DFT results

Compound & Space group & System & Theory & Remark & Result & lab value \\
\hline
GeSb$_2$Te$_4$ & - & Si substituting for Sb ($\mathrm{Si_{Sb}}$) (site 2 of 2) in a sheet, with 12.5% silicon & PBEsol & - & computed maximum gap around the Fermi energy 0.384 eV; computed highest occupied to lowest unoccupied eigenvalue gap 0.000 eV & - \\
lonsdaleite (C) & - & neutral vacancy ($\mathrm{Vac_{C}}$), 72-site supercell & r²SCAN & doubtful & computed maximum gap around the Fermi energy 1.241 eV & undoped C (phase not stated): band gap = 5.5 eV (indirect) \\
Ge$_5$SiN$_8$ & Pm, monoclinic & neutral vacant N site ($\mathrm{Vac_{N}}$) (site 6 of 8), 28-site supercell & LDA & doubtful & computed maximum gap around the Fermi energy 0.684 eV & - \\
Bi$_2$Sb$_2$S$_3$Te$_3$ & - & Pb substituting for Sb ($\mathrm{Pb_{Sb}}$) (6-fold site) in a sheet, sublattice concentration 1/4 & r²SCAN & doubtful: the moment doesn't fit the electron count, so bands are partly filled on this k-mesh & computed maximum gap around the Fermi energy 1.225 eV; computed highest occupied to lowest unoccupied eigenvalue gap 0.000 eV & - \\